Y3Co3Ga8 [Immm] / r2SCAN meta-GGA / ρ 6.97 g/cm3 / energy above the lowest-energy combination of other phases 45 meV atom⁻¹ / atomization energy per atom 4.03 eV/atom / electronic DOS g(E_F) 0.33 per eV per atom
GaSrAsO [P6₃mc, hexagonal] / r2SCAN meta-GGA / ρ 4.97 g/cm3 / energy above the lowest-energy combination of other phases -87 meV atom⁻¹ / atomization energy per atom 4.39 eV/atom
ZnGeClF₃ [Pnma, orthorhombic] / r2SCAN+D4 / ρ 3.76 g/cm3
TcMo₃ [Fm3̄m, cubic] / r2SCAN meta-GGA / ρ 10.46 g/cm3 / energy above the lowest-energy combination of other phases 40 meV atom⁻¹ / atomization energy per atom 5.75 eV/atom / electronic DOS g(E_F) 1.01 per eV per atom
rhombohedral FeBiO₃ / r2SCAN+U / ρ 8.29 g/cm3 / energy above the lowest-energy combination of other phases 4 meV atom⁻¹; vs observed: density = 8.37 g/cm³
SnCaNa₂Te₄ [I4̄2m, tetragonal] / r2SCAN+rVV10 / ρ 4.76 g/cm3 / energy above the lowest-energy combination of other phases 48 meV atom⁻¹ / atomization energy per atom 3.19 eV/atom
KSCN [Ima2, orthorhombic] / r2SCAN meta-GGA / ρ 1.84 g/cm3 / energy above the lowest-energy combination of other phases 55 meV atom⁻¹ / atomization energy per atom 4.56 eV/atom; vs observed: KSCN (orthorhombic, Pbcm): density = 1.89 g/cm³
CaPdIn [Pnma] / r2SCAN meta-GGA / ρ 6.39 g/cm3 / energy above the lowest-energy combination of other phases -26 meV atom⁻¹ / atomization energy per atom 3.63 eV/atom / electronic DOS g(E_F) 0.44 per eV per atom